| Compound | Symmetry | System | Method | Theoretical VBM–CBM gap [eV] | experimental value |
|---|---|---|---|---|---|
| A15 V₃Sn | - | -2.4% [111] uniaxial strain | HSE06 | 0.00 | unstrained V3Sn (A15, Pm-3n): band gap 0 eV (a metal, no gap) |
| TiVFeCo | F4̄3m, #216 | under biaxial strain of +1.6% in the (001) plane | rVV10 | 0.00 | - |
| PbMgSe₂ | R3̄m, #166 | P1̄-type order, 50% pairs of dissimilar atoms | M06-2X | 3.59 | - |
| In₄GeS₃ | I4/mmm, #139 | at 2 GPa | HSE06 | 0.00 | - |